| Formula | Space group | Theory | Result |
|---|---|---|---|
| Mg2ZnO3 | Cmcm | the study of doping limits (r²SCAN, against HSE06's band edges) | n-type doping limit below the conduction-band bottom -0.23 eV; p-type doping limit above the valence-band top 0.01 eV |
| MgCd4S5 | P3m1 | the study of doping limits (r²SCAN, against HSE06's band edges) | n-type doping limit below the conduction-band bottom -0.67 eV; p-type doping limit above the valence-band top -0.02 eV |
| Mg3In2Se6 | R3 | the study of doping limits (r²SCAN+rVV10, against HSE06's band edges) | n-type doping limit below the conduction-band bottom 0.08 eV; p-type doping limit above the valence-band top 0.97 eV; higher doping limit 0.97 eV |
| ZnIn2SnP4 | I-42m | the study of doping limits (r²SCAN+rVV10, against HSE06's band edges) | n-type doping limit below the conduction-band bottom 0.28 eV; p-type doping limit above the valence-band top 0.35 eV; lower doping limit 0.28 eV |